Simulation summary

Q: What does PBEsol on HSE06 geometries give for an As dangling bond (backed by one Al, one Ga and one In) with added F (charge -1; spin moment 1 μB; 0.3 Å into the In0.5Ga0.5As from the interface; nearest its centre are Al at 1.5 Å, F at 1.6 Å and As at 1.6 Å) in a stack of Al2O3/As-terminated In0.5Ga0.5As(001) (remark: atoms' shifts narrowly missed their lab check; one small model of the interface; the alloy is an ordered stand-in; the passivant doesn't stay bonded at the defect; the defect has rebonded away from its first site)?
A: The defect-induced initial-state In 3d core-level shift for one atom 4.3 Å from the defect center is 0.02 eV, the defect-induced initial-state O 1s core-level shift for one atom 4.5 Å from the defect center is -0.04 eV, the defect-induced initial-state Al 2p core-level shift for one atom 4.5 Å from the defect center is 0.11 eV, the defect-induced initial-state As 3d core-level shift for one atom 4.7 Å from the defect center is 0.63 eV and the defect-induced initial-state O 1s core-level shift for one atom 4.8 Å from the defect center is -0.30 eV.